Within HSE06, B incorporated in place of trivalent Si (bonded to three Si) near the interface of the HfO2/Si(001) stack (0.6 Å into the Si from interface 1, the upper (001) face of Si against HfO2) (remark: one site in one model) is found to have a total spin magnetisation in charge state 0 of 0.00 μB, a B–Si bond length, the shortest bond of the B atom, in charge state 0 of 2.04 Å and an IAO charge on the boron atom (q = 0) of -0.43 e. O vacancy close to the Al0.25Ga0.75N(0001)/Al2O3 interface (1.1 Å into the amorphous Al2O3 from interface 1, the Ga face, (0001), of Al0.25Ga0.75N against Al2O3, at a site bonded to 2 Al + 1 Ga) was studied in HSE06 (remark: one site in one model), where its total spin magnetisation in charge state +1 equals 1 μB, its d_min(Al–Al) across the vacancy, q = +1 equals 2.92 Å and its maximum Hirshfeld spin moment on a single atom (Ga), charge state +1 equals 0.44 μB. Within HSE06, silicon substituted for carbon near the interface of SiO2 with the (11-20) face of 4H-SiC (3.7 Å into the 4H-SiC from interface 2, at a site bonded to 4 Si) (remark: one site in one model; its depth differs with its charge) is found to have a total spin magnetisation in charge state +2 of 0.00 μB, a Si–C bond length, the shortest bond of the Si atom, in charge state +2 of 1.881 Å and an IAO charge on the silicon atom (q = +2) of 0.72 e. Within HSE06, interstitial O near the interface of amorphous Al2O3 on amorphous InGa3Zn2O8 (1.2 Å into the amorphous Al2O3 from interface 2, bonded to 1 Ga + 1 O + 1 Zn at charge +2, bonded to 2 Al + 1 Zn at charge -2) (remark: one site in one model; its depth differs with its charge) is found to have a total spin magnetisation in charge state +1 of 1 μB, a shortest bond distance from the O atom, to a neighboring O, charge state +1 of 1.295 Å, an IAO charge on the oxygen atom (q = +1) of -0.33 e and a maximum Hirshfeld spin moment on a single atom (O), charge state +1 of 0.56 μB. Within HSE06, interstitial H near the interface of Al2O3 on As-terminated In0.5Ga0.5As(001) (0.3 Å into the amorphous Al2O3 from interface 2, the lower As-terminated (001) face of In0.5Ga0.5As against Al2O3, bonded to 1 O at charge +1, bonded to 2 Al at charge -1) (remark: one site in one model; the H stays a proton, with its electrons on the stack's own atoms) is found to have a total spin magnetisation in charge state 0 of 1 μB, a H–O bond length, the shortest bond of the H atom, in charge state 0 of 0.966 Å, an IAO charge on the hydrogen atom (q = 0) of 0.40 e and a maximum Hirshfeld spin moment on a single atom (In), charge state 0 of 0.22 μB. Within HSE06, O-vacancy defect near the interface of an amorphous SiO2 film on amorphous InGaZnO4 (4.3 Å into the amorphous InGaZnO4 from interface 2, at a site bonded to 4 Zn) (remark: one site in one model) is found to have a total spin magnetisation in charge state 0 of 0.00 μB and a d_min(Zn–Zn) across the vacancy, q = 0 of 2.46 Å. Within HSE06, a Si dangling bond (backed by two Ge and one O) with added H near the interface of HfO2/SiO2 on Si0.75Ge0.25(001) strained to Si (0.4 Å into the Si0.75Ge0.25 from interface 4, the lower (001) face of Si0.75Ge0.25 against SiO2) (remark: one site in one model) is found to have a total spin magnetisation in charge state 0 of 0.00 μB. Within HSE06, V_O near the GeO2/Ge(001) interface (2.5 Å into the amorphous GeO2 from interface 2, at a site bonded to 2 Ge) (remark: one site in one model) is found to have a total spin magnetisation in charge state 0 of 0.00 μB and a d_min(Ge–Ge) across the vacancy, q = 0 of 2.62 Å.